DFT results

Ag dissolved in orthorhombic TiSi2 (titanium disilicide) [Cmcm, No. 63] (rich limits set by the pure elements or spontaneous vacancies, ignoring other compounds) was studied in PBEsol on r2SCAN geometries (remark: the same calculation in r2SCAN missed its lab check), where its equilibrium activation energy for diffusion by the Si vacancy mechanism, relative to its most stable site (Ti-rich limit) equals 1.04 eV and its equilibrium activation energy for diffusion by the Si vacancy mechanism, relative to its most stable site (Si-rich limit) equals 2.05 eV.